Simulation summary

Crystal	Space group	Method	Result
chlorocyanogen	Pmmn	r²SCAN	ρ_calc 1.62 g cm⁻³; energy above the convex hull of competing phases 452 meV/atom; E_coh 4.22 eV per atom
BaLa2O4	Cc	an estimate of Eu²⁺'s light (r2SCAN+U ΔSCF and a learned potential's force constants, scaled to measurement)	estimated Eu²⁺ 5d–4f emission energy 1.55 eV